rhombohedral TaCo3 (space group #166) by DFT-PBEsol -> bulk modulus 276 GPa
cubic ordered Ge0.125Si0.875 (space group #215) by r2SCAN+rVV10 -> shear modulus of elasticity 67 GPa, elastic modulus (E) 163 GPa
orthorhombic Sc2SnSb (space group #63) by optB86b-vdW -> net magnetization 0.0 μB per atom
rhombohedral YTcI (space group #166) by DFT-HSE06 -> calculated band-gap energy 0.0 eV
CsCl-type LiTl by DFT-r2SCAN -> ΔH_f -0.3 eV atom⁻¹; vs experiment: formation enthalpy = -53.6 kJ/mol (B2)
cubic KH (space group #225) by DFT-r2SCAN -> net magnetization 0.0 μB per atom
monoclinic As4Se4(11-2) slab (space group #14) by r2SCAN+rVV10 -> γ_surf 0.2 J m⁻²
AgInSnS4 (space group Imma) by DFT-r2SCAN -> shear modulus of elasticity 24 GPa, elastic modulus (E) 64.5 GPa
hexagonal InZr4N3 (space group #194) by DFT-r2SCAN -> theoretical density 7.36 g/cm³, signed distance to the hull of all other phases (positive above) -3 meV atom⁻¹, cohesive energy 6.53 eV atom⁻¹, density of states at the Fermi energy 0.25 per eV per atom
monoclinic Li3Fe(BO3)2 (space group #14) by r2SCAN+U -> ΔH_f -2.4 eV atom⁻¹
triclinic Al11O15N (space group #1) by DFT-r2SCAN -> bulk modulus 220 GPa
monoclinic ordered GeTe0.5S0.5 (space group #11) by r2SCAN+rVV10 -> theoretical density 5.10 g/cm³, signed distance to the hull of all other phases (positive above) 75 meV atom⁻¹, cohesive energy 3.53 eV atom⁻¹
monoclinic NiCo2Se4 (space group #12) by DFT-r2SCAN -> largest atom-resolved magnetic moment 0.93 μB, magnetization 0.00 T, abs((N_↑ − N_↓)/(N_↑ + N_↓)) at E_F 0.00 %, lowest energy among non-FM spin configurations, referenced to FM -41 meV per magnetic atom
rock-salt KCl (space group #225) by DD-r2SCANH -> calculated band-gap energy 8.9 eV; vs experiment: band gap = 8.5 eV (rock-salt, approximate)
CaNbO4 (space group P21/c), (111) surface by DFT-r2SCAN -> valence band maximum below the vacuum level 5.8 eV
orthorhombic GdNi4Si (space group #65) by r2SCAN+DMFT at 600 K with a fixed double counting, paramagnetic -> E_g (DMFT, paramagnetic) 0.0 eV, DMFT mass enhancement 1.23, DMFT electronic specific heat coefficient per formula unit 9.8 mJ/(mol K²), largest equal-time local moment along one axis in DMFT 0.98 μB, largest dynamically screened local magnetic moment along a single axis in the paramagnetic phase (DMFT) 0.05 μB
ilmenite-type CuVO3 (space group #148) by DFT-HSE06 -> calculated minimum direct band gap 1.46 eV
rhombohedral AcGaO3 (space group #167) by G₀W₀@r2SCAN -> smallest vertical quasi-particle gap at the G₀W₀ level with an r²SCAN reference 5.48 eV, ΔE_g (direct minus fundamental, G0W0 from r²SCAN) 0.16 eV
tetragonal ZnBeO2 (space group #122) by AFQMC on cohesion (against r2SCAN) -> cohesive energy correction ΔE_coh from AFQMC -0.08 eV atom⁻¹
monoclinic Zr2TiN2 (space group #12) by a learned potential, Reuss's bound at 300 K, on a structure that the potential relaxed and DFT didn't -> Reuss-averaged bulk modulus B_R at room temperature (ML potential) 203.0 GPa
Ag3P11 (space group Cm), (001) surface by DFT-r2SCAN -> γ_surf 0.5 J m⁻²
Sb2(SO3)2(SO4) (space group C2/c) by HSEsol -> net magnetization 0.0 μB per atom
ScMn2BC (space group Cmcm), (112) surface by DFT-r2SCAN -> γ_surf 2.0 J m⁻²
Ga2AlN3 (space group Cmc21) by derived from r2SCAN and from AFQMC on cohesion (with the RPA's size correction) -> AFQMC cohesive energy density 0.454 eV/Å³
tetragonal MgGeP2 (space group #122) by derived from r2SCAN and from AFQMC on cohesion (with the RPA's size correction) -> atomization energy per unit volume calculated with AFQMC 0.161 eV/Å³
HfTe (space group P4/nmm) by optB86b-vdW -> net magnetization 0.0 μB per atom
orthorhombic CaPtSb (space group #62) by r2SCAN+rVV10 -> bulk modulus 95 GPa
orthorhombic VMnGa5 (space group #65) by DFT-r2SCAN -> shear modulus of elasticity 70 GPa, elastic modulus (E) 172 GPa
Nb10C7 (space group C2/m) by DFT-r2SCAN -> net magnetization 0.0 μB per atom
tetragonal Nb2FeB2 (space group #127) by DFT-r2SCAN -> shear modulus of elasticity 169 GPa, elastic modulus (E) 414 GPa
Mg2SnGeN4 (space group I-42m) by DFT-r2SCAN -> cell volume per atom 13 A^3/atom
Sr2CuO3 (space group Immm), double counting: fixed, bands: pbesol, kelvin: 600 by PBEsol+DMFT at 600 K with a fixed double counting -> DMFT magnetic-ion character of the band-edge states (lesser of the two edge values, 0 if there is no gap or a broad band defines it) 0.00 %